Calculated properties

## CaAu2Sn2 (P21/m), same cell size and shape as BaAu2Sn2
LDA results
average DOS within approximately ±0.2 eV of the Fermi level: 0.470 states/eV per atom

## WRu5 (P-62m)
r2SCAN+rVV10 results
average DOS within approximately ±0.2 eV of the Fermi level: 0.733 states/eV per atom

## WC-type ZrTe
mBEEF results
average DOS within approximately ±0.2 eV of the Fermi level: 0.145 states/eV per atom

## V2MoAu (P4/mmm), same cell size and shape as Ti2MoAu
r2SCAN+SOC results
average DOS within approximately ±0.2 eV of the Fermi level: 1.163 states/eV per atom
average Fermi velocity: 2.395 10⁵ m/s

## Cr4Ru (I4/m), -2% (001) biaxial strain
MS-PBEl results
average DOS within approximately ±0.2 eV of the Fermi level: 1.011 states/eV per atom
strain-induced change in total energy: 16.26 meV atom⁻¹
mean in-plane stress σ∥ (positive = tensile): -11.60 GPa

## CdNi (R-3m)
vdW-DF-C09 results
average DOS within approximately ±0.2 eV of the Fermi level: 0.890 states/eV per atom

## NiAgIn (Imma)
HSE06 results
average DOS within approximately ±0.2 eV of the Fermi level: 0.317 states/eV per atom

## Zr2TaSiC4 (P3m1), +3% equibiaxial strain in (11-20), other strain components zero
PBEsol results
average DOS within approximately ±0.2 eV of the Fermi level: 0.414 states/eV per atom
strain-induced change in total energy: 29.98 meV atom⁻¹
mean in-plane stress σ∥ (positive = tensile): 10.67 GPa